Calculated properties

According to r2SCAN+rVV10 with PBEsol's Born charges and ε∞, perovskite (CaTiO$_3$)_8 containing 1 Ca-site Sr and 1 Ti-site Hf (single SQS realization, relaxed to zero stress then held at constant strain, P1 symmetry, a ≤ b ≤ c in the pseudocubic frame, monodomain state at 0 K) (remark: this method missed its lab check; the perovskite cell's tilts and polarity may come from its cation order; a very soft mode makes the permittivity uncertain along one axis; the cell is polar, so this may be a frozen ferroelectric's response; r2SCAN+rVV10 overestimates undoped CaTiO3's permittivity) has a mean static dielectric constant ε$_0$ of 203, a static dielectric constant along a of 373, a static dielectric constant along b of 130 and a static dielectric constant along c of 107.